crystal  system  method  remark  segregation energy from an interstitial site in bulk W (negative if bound) (most stable site) [eV]
N segregated to the coincidence interface between W(001) and TiN(001)  one solute atom per 0.80 nm², matched at 8:9 surface cells, rotated by 45°, TiN strained by -0.2% and -0.2%  DFT (PBEsol)  not checked against measurements; an idealized interface, with no sites tried inside the TiN  -3.27